First-principles data

monoclinic Hg4MgZnSeTe5 in Cm was studied in DFT (LDA) (remark: doubtful: it includes the strain energy of another functional's geometry), where its ΔH_f equals -0.3 eV atom⁻¹. Within DFT-PBEsol, tetragonal potassium azide in P4/mmm is found to have an electron effective mass of 0.69 m_0. tetragonal Ta3Fe in P4/mmm was studied in EAM (force field) (remark: doubtful: it relaxed to a cell whose proportions differ from the given one's by over 8%), where its atomic volume equals 16 Å³ per atom. Within DFT-PBEsol, tetragonal RbKPdH2 in I4mm (remark: without LO-TO splitting) is found to have a highest Γ-point phonon frequency of 1701 cm^-1.